Simulation summary

BaTe in P63/mmc | PBE | theoretical band gap: 1.51 eV
Gd2PdSe4 in No. 122 | r2SCAN | density: 6.35 g/cm³ | energy above competing phases: 170 meV/atom | cohesive energy: 4.65 eV/atom
LaAlN2 in No. 122 | r2SCAN+rVV10 | density: 5.77 g/cm³ | energy above competing phases: 169 meV/atom | cohesive energy: 5.88 eV/atom
LiNdS2 in No. 141 | HSE06 (remark: 4f levels left out) | theoretical band gap: 2.73 eV
elpasolite Cs2NaLaCl6 in No. 225 | r2SCAN0 | theoretical band gap: 7.62 eV
Ba3PtC2 in R-3 | HSE06 | density: 4.90 g/cm³ | energy above competing phases: 212 meV/atom
Th6GeSi2 in No. 140 | r2SCAN | magnetic moment: 0.00 μB/atom
La2NiAu in No. 51 | r2SCAN | shear modulus: 15 GPa | Young's modulus: 43 GPa
Hf14Sn in No. 148 | r2SCAN | formation energy: -0.03 eV/atom
PbCl2-type LaHO | PBE | formation energy: -2.19 eV/atom
Li5MoAs3 in No. 12, ion: Li, by: vacancy | the learned potential PET-MAD (on structures that it relaxed and DFT didn't) | migration barrier for Li by vacancies, by a learned potential: 0.43 eV | migration barrier for Li by vacancies in all three directions, by a learned potential: 0.53 eV
Rb2MgI4 in No. 139 | HSEsol | magnetic moment: 0.00 μB/atom
NiCo(TeO3)2 in No. 4 | r2SCAN+U | density: 5.34 g/cm³
Y3CHSe2 in P63/mmc | r2SCAN | volume: 18.8 Å³/atom
Hf6Ta4Co7 in No. 139 | r2SCAN | volume: 16.1 Å³/atom
(NHCl2)(Cl2) in C2/m | r2SCAN+D3 | density: 1.91 g/cm³